Computed values

VSnSe2S2 (No. 6), SL with (m, n) = (1, 1) by PBE+D3(BJ) → density 5.085 g/cm³, mean distance to the nearest neighbour 2.448 Å, lattice constant a 5.703 Å, lattice constant b 3.462 Å, lattice constant c 6.483 Å, β of the conventional cell 91.82 °